Computed values

Calculations on the (110) face of ZnAg2Sc (P4mm) (7.0-Å-thick slab) with N12 yield a workfunction of 3.49 eV.